r2SCAN+rVV10 run on TlSe-type InGaTe₂ finished: mean atomic volume = 29.8 Å³/atom